aluminium diboride (AlB2), (11-20)-cut slab, thickness ~8 Å, Cd replacing the outermost Al atoms
functional: WC
electronic density of states near the Fermi level (within about 0.2 eV): 0.230 states/eV per atom

CdHg4SeTe4 in Imm2, (010) surface, 6.8 Å film
functional: DFT-PBEsol
electron affinity (EA): 4.36 eV

Ga2Y in P6/mmm
functional: DFT-r2SCAN
calculated VBM–CBM gap: 0.00 eV
expt.: band gap 0 eV (C32, a metal, no gap)

TcTl2FCl5 in I4mm
functional: mBEEF
remark: doubtful: the average over energy may be far from the value at the Fermi level itself, and can even change the other way
electronic density of states near the Fermi level (within about 0.4 eV): 0.830 states/eV per atom

InHg2RbTe4 in I222
functional: DFT-r2SCAN
formation energy from the elements: -0.54 eV/atom

GdMnO3 in Pnma, (100) surface, 11.1 Å film
functional: HSE12
remark: not the ground state
electron affinity (EA): 3.37 eV

ZnKSb in P-6m2, In_Zn defect, 1 in every 8 substituted
functional: r2SCAN+D3(BJ)
energy of substitution: 0.78 eV

Sc6CN2, (100) film, about 14 Å thick (on the ordered crystal's own axes), with Al for the outermost Sc
functional: DFT-PBEsol
WF: 4.10 eV